First-principles data

DFT (r2SCAN) run on V3W3Al2 [R32] finished: bare plasma frequency ω_pl = 2.46 eV, Fermi-surface rms average of v_F = 2.06 ×10⁵ m/s, ρλ = 18.2 ×10⁻¹⁶ Ω m², plasma frequency along the direction where it is lowest = 2.43 eV, largest principal plasma frequency = 2.51 eV, ρλ along the most favorable axis = 17.0 ×10⁻¹⁶ Ω m²
r2SCAN+rVV10 run on BOS [P1, triclinic] finished: K_0 = 36 GPa
DFT (r2SCAN) run on ScNpMoO6 [P42nm] finished: size of the spin moment per neptunium atom with spin-orbit interaction included = 2.42 μB, size of the spin moment per molybdenum atom with spin-orbit interaction included = 0.55 μB, net spin magnetisation including spin-orbit coupling = 3.87 μB per formula unit
DFT (r2SCAN) run on Y6SiAs2Se3 [C2/m, monoclinic] finished: elastic tensor component C11 = 174 GPa, elastic tensor component C12 = 27.9 GPa, elastic tensor component C13 = 31.7 GPa, elastic tensor component C22 = 146 GPa, elastic tensor component C23 = 63.3 GPa, elastic tensor component C33 = 139 GPa
DFT (r2SCAN) run on SnScCuS4 [Imma, orthorhombic] finished: electron density-of-states effective mass = 0.19 mₑ, effective density of states for electrons at T = 300 K = 2.2e+18 per cm³, splitting between the lowest and second-lowest conduction bands = 0.14 eV, m_h = 0.83 mₑ, hole density-of-states effective mass = 1.3 mₑ, effective valence band density of states (300 K) = 3.6e+19 per cm³
DFT (r2SCAN) run on Sc5Se4 [I4/m] finished: logarithmic volume derivative of the magnetic moment = 4.22, bulk modulus of elasticity = 62.7 GPa
DFT (r2SCAN) run on SrS2O7 [P-1] finished: modulus of rigidity = 6.6 GPa, Young's modulus = 17.0 GPa, ν = 0.29, crystal density = 2.32 g/cm^3, bulk modulus of elasticity = 4.2 GPa, elastic anisotropy index Aᵁ = 16
r2SCAN + spin-orbit coupling run on C15H18O5 [P21, monoclinic] finished: magnitude of the valence-band spin splitting = 0.00 meV, conduction band spin-splitting energy = 0.00 meV
DFT (r2SCAN) run on SnPd4La2Si3 [P-4m2, tetragonal] finished: density of states at the Fermi level with spin-orbit coupling = 0.56 per eV per atom
DFT (r2SCAN) run on AlGa4Mg3 [Pmma, orthorhombic] finished: bare plasma frequency ω_pl = 7.77 eV, Fermi-surface rms average of v_F = 10.9 ×10⁵ m/s, ρλ = 9.44 ×10⁻¹⁶ Ω m², plasma frequency along the direction where it is lowest = 7.43 eV, largest principal plasma frequency = 8.18 eV, ρλ along the most favorable axis = 8.80 ×10⁻¹⁶ Ω m²
DFT (r2SCAN) run on ZnRuMg2 [Imm2, orthorhombic] finished: Zn quadrupolar coupling constant C_Q (absolute value) = 11.6 MHz, highest nuclear quadrupole resonance frequency of zinc = 3.26 MHz
DFT (r2SCAN) run on Zn2AuCaSi [I4mm, tetragonal] finished: electron occupation of the 5d subshell per gold atom = 9.8, mean energy of the filled gold 5d states measured from the Fermi level = -5.09 eV, electron occupation of the 3d subshell per zinc atom = 10, mean energy of the filled zinc 3d states measured from the Fermi level = -7.52 eV, electron occupation of the 3p subshell per silicon atom = 4.1, mean energy of the filled silicon 3p states measured from the Fermi level = -2.94 eV
DFT (r2SCAN) run on Ti2FeNi [P4/mmm] finished: orbital-resolved DOS at E_F for Ti 3d (eV⁻¹ per Ti atom) = 0.87, orbital-resolved DOS at E_F for Fe 3d (eV⁻¹ per Fe atom) = 0.41, orbital-resolved DOS at E_F for Ni 3d (eV⁻¹ per Ni atom) = 0.81
DFT (r2SCAN) run on Au4ScLa [P4/mmm, tetragonal] finished: elastic tensor component C11 = 123 GPa, elastic tensor component C12 = 80.9 GPa, elastic tensor component C13 = 91.0 GPa, elastic tensor component C33 = 172 GPa, elastic tensor component C44 = 33.1 GPa, elastic tensor component C66 = 57.0 GPa
r2SCAN+U run on KMgFe(PO4)2 [P21/c] finished: max. atomic-sphere spin moment m_s = 3.94 μB, E(best non-AM order) − E(best AM order) = -3.0 meV per magnetic atom
r2SCAN+rVV10 run on ScI2Cl [C2/m] finished: energy above hull (E_hull) = 21 meV per atom, cohesion energy = 3.88 eV atom⁻¹, crystal density = 3.91 g/cm^3, formation energy per atom including spin-orbit coupling = -1.762 eV atom⁻¹
r2SCAN+rVV10 shifted to the HSE06 gap run on C8H18N4O4 [P21/c, monoclinic] finished: direct absorption onset at α = 1 μm⁻¹ = 4.69 eV, computed energy difference ΔE (absorption onset minus band gap) = 0.11 eV, direct absorption onset at α = 10 μm⁻¹ = 5.42 eV, direct absorption coefficient at 589 nm = 0.00 per μm, ideal solar cell efficiency for a 0.5 μm thick absorber with direct absorption only = 0.0 %
r2SCAN+U run on BaFe2CmO5 [P4/mmm] finished: electron effective mass m* = 6.80 mₑ
r2SCAN+U run on LuNpO3 [Pnma] finished: mean Lu Bader volume = 11.4 Å³, mean Np Bader volume = 18.9 Å³, mean O Bader volume = 13.7 Å³
r2SCAN+U run on VSc3Na3O8 [R-3m, rhombohedral] finished: local magnetic moment on V = 0.82 μB
DFT (r2SCAN) run on PtPd2CaB [P4/mmm, tetragonal] finished: Bader partial charge averaged over Ca sites = 1.42 e, Bader partial charge averaged over Pd sites = -0.35 e, Bader partial charge averaged over Pt sites = -0.80 e, Bader partial charge averaged over B sites = 0.08 e
r2SCAN shifted to the HSE06 gap run on CuBi3S5 [C2/m, monoclinic] finished: computed energy difference ΔE (absorption onset minus band gap) = 0.10 eV, direct absorption onset at α = 10 μm⁻¹ = 1.93 eV, direct absorption coefficient at 589 nm = 14 per μm, ideal solar cell efficiency for a 0.5 μm thick absorber with direct absorption only = 20.6 %
DFT (r2SCAN) run on AlMgLa2 [Imm2, orthorhombic] finished: net magnetization = 0.06 μ_B/atom
DFT (r2SCAN) run on KCOF3 [P21/c, monoclinic] finished: Bader partial charge averaged over K sites = 0.92 e, Bader partial charge averaged over C sites = 2.44 e, Bader partial charge averaged over O sites = -1.34 e, Bader partial charge averaged over F sites = -0.67 e